Simulation summary

| crystal | system | functional | remark | result |
|---|---|---|---|---|
| a-InZnO (In:Zn = 1:2) | O atom (bonded to 1 In and 3 Zn at 1.95 to 2.13 Å), pristine structure from quench run 6 | r2SCAN with semicore states | such values missed their lab check; a learned potential made the glass | ¹⁷O QCC (C_Q) -3.16 MHz |
| flat-constrained layered hexagonal AlN with 2.08% As substitution on the anion sublattice | Al48N47As supercell, zero stress | r2SCAN+rVV10 | - | effective coordination of Al atoms 4.6; average bond length l_av of Al 1.949 Å; effective coordination of N atoms 4.6; average bond length l_av of N 1.947 Å; effective coordination of As atoms 5.0; average bond length l_av of As 2.241 Å |
| the gas-phase ligand exchange Ni(CH2CHCH2)Cp + SiH2I2 → NiCpI + SiH2ICH2CHCH2 | - | PW6B95-D3(BJ)//ωB97X-D3(BJ) | not checked against measurements | enthalpy of activation at 298 K (triplet pathway, from separated reactants) 69.5 kJ mol⁻¹ |
| B-O bond-breaking step in the etching of borosilicate glass by aqueous H3PO4 + H3O⁺ (cluster model B(OH)2-OSi(OH)3) | associative mechanism, 3 additional explicit waters, preformed etchant complex at 1 mol/L | ωB97M-V/SMD//B3LYP-D4 | this method missed its lab check | electronic energy of the post-reaction complex with respect to the separated reactants -35.6 kJ mol⁻¹ |